Hf$_{2}$GaSi (Pmn2$_{1}$), (100) slab, 7.4 Å film
functional: DFT-PBE
remark: doubtful: it includes the strain energy of another functional's geometry
surface energy per unit area: 1.82 J/m²

Pb$_{2}$SnS$_{2}$Se (P3m1)
functional: DFT-PBE
remark: doubtful: the gap is so narrow that the bands may be inverted
harmonic mean of the directional hole effective masses: 0.110 m0

fcc cobalt
functional: WC
net spin moment: 1.63 μB per atom
measured: saturation moment per atom = 1.7 μB (fcc, bulk phase value)

GeSe, Sb substituting for Ge in a sheet, 1 in 16
functional: revPBE
remark: doubtful
net spin magnetization integrated over the cell: 0.500 Bohr magnetons
largest atomic spin magnetic moment: 0.190 Bohr magnetons

ZrNbCN (P4/mmm), (110) slab, 9.1 Å film
functional: rSCAN
density of states within about 0.2 eV of the Fermi energy: 0.387 states/eV per atom

Li$_{2}$TaNbO$_{6}$ (R$\bar{3}$), (11$\bar{2}$0) slab, 7.7 Å film
functional: DFT-PBEsol
average nearest-neighbor distance ⟨d$_{NN}$⟩: 1.921 Å
slab thickness d between the centres of the outermost atoms: 7.328 Å
shortest interatomic contact: 1.771 Å

TaMoN$_{2}$ (Pmm2), neutral $\mathrm{O_{i}}$, 32-atom cell, from the pure elements
functional: DFT-PBE
energy of formation: 3.88 eV

MoSn$_{2}$ (P6$_{2}$22), (0001) slab, 9.9 Å film
functional: DFT-HSE06
calculated bandgap: 0.00 eV

Ag$_{2}$TaNbO$_{6}$ (R$\bar{3}$), (11$\bar{2}$0) slab, 8.2 Å film
functional: DFT (LDA)
calculated bandgap: 1.65 eV

Zr$_{2}$S$_{2}$SeTe (Pm), 2D sheet, 1 layer
functional: r2SCAN+D3(BJ)-ATM
EA: 5.00 eV

β-silicon nitride, (0001) slab, 7.3 Å film
functional: DFT (LDA)
IP: 6.04 eV

PbSnSeTe (R3m), (11$\bar{2}$0) slab, 6.6 Å film
functional: HSE06@PBE
IP: 4.69 eV